Calculated properties

[PBEsol] cubic ordered Mo0.25W0.75 [Fm-3m, no. 225], -2% biaxial strain parallel to (001): density = 17.70 g/cm³, mean distance to the nearest neighbour = 2.703 Å, shortest distance from Mo to its first shell of neighbours = 2.703 Å, longest distance from Mo to its first shell of neighbours = 2.703 Å, strain normal to the (001) plane = 1.558 %